[r2SCAN+U] NaFePO4 (space group Pnma): Na rms displacement from equilibrium along a, ⟨u_a²⟩^(1/2), at 298 K = 0.118 Å, root-mean-square displacement of sodium atoms along b at 298 K = 0.117 Å, Na c-axis RMS displacement at 298 K = 0.104 Å, Fe rms displacement from equilibrium along a, ⟨u_a²⟩^(1/2), at 298 K = 0.091 Å, root-mean-square displacement of iron atoms along b at 298 K = 0.094 Å, Fe c-axis RMS displacement at 298 K = 0.093 Å